LaCuSnS3 in P21/m by DFT (r2SCAN) → calculated least direct gap with spin-orbit coupling 1.26 eV
NaPaCl6 in R-3 by r2SCAN+rVV10 → calculated least direct gap with spin-orbit coupling 2.84 eV